DFT results

Calculations on Pb2ZrTiO6 (lead zirconate titanate 50/50) (Amm2) with DFT (PBEsol) (remark: without LO-TO splitting) yield a highest Γ-point phonon frequency of 786 cm^-1. With GFN1-xTB (tight binding), we obtain for Chevrel-phase LiMo6Se8 (R-3) (+3% [1-100] uniaxial strain, lateral dimensions fixed) a DOS near E_F (about ±0.4 eV) of 0.691 states/eV per atom. Calculations on AgGaSeS (I212121) (-3% biaxial strain in the (001) plane) with GLLB-SC yield a conduction-band effective mass of 0.14 m₀. With MACE-MPA-0 (machine-learned potential), we obtain for WMoN2 (P6_3/mmc) a lowest zone-centre optic mode frequency (negative when imaginary) of 86.10 cm^-1. Calculations on L12 PdCu3 ((001) biaxial strain, ε = -1.5%) with PET-MAD-S 1.6 (machine-learned potential) yield an elastic strain energy of 2.807 meV per atom and a mean in-plane stress (negative in compression) of -2.624 GPa. With DFT (PBE), we obtain for σ-Ta2Al (P4_2/mnm) (under 7.5 GPa pressure) a DOS near E_F (about ±0.4 eV) of 0.613 states/eV per atom. Calculations on Sr2Zr2SSe5 (Amm2) with DFT (PBE) yield a volume of 28 Å³/atom. Calculations on orthorhombic tridymite (silicon(IV) oxide) (C222_1) with DFT (PBE) yield a theoretical energy gap of 5.5 eV. When SiO2 (phase not stated) is measured, the band gap is 9.0 eV (indirect). With DFT (PBE), we obtain for Li8CoO6 (P6_3cm) (ε_[0001] = -1%, uniaxial) a volume of 9 Å³/atom. With DFT (PBEsol), we obtain for C36 TiCo2 (ε_[0001] = +2%, uniaxial) a net magnetic moment μ of 0.2 Bohr magnetons per atom. Calculations on TiMo2NiSi4 (Pm) with r2SCAN+rVV10 yield a DOS near E_F (about ±0.2 eV) of 0.453 states/eV per atom. With r2SCAN+rVV10, we obtain for Pb3SeO6 (Cmcm) a conduction-band effective mass of 0.57 m₀. Calculations on HfNi4Sn (F-43m) (+2% biaxial strain in the (001) plane) with LAK yield a theoretical energy gap of 0.0 eV. Calculations on Cu2FeSnS4 (copper iron tin sulphide) (Fmm2) ((001) biaxial strain, ε = +1.5%) with DFT (PBE) yield a net magnetic moment μ of 0.0 Bohr magnetons per atom. Calculations on HfTi2O6 (C2) with MACE-MPA-0 (machine-learned potential) yield a volume of 21 Å³/atom. With r2SCAN meta-GGA, we obtain for Al4N3F3 (C2) ((001) biaxial strain, ε = +2%) a conduction-band effective mass of 0.36 m₀.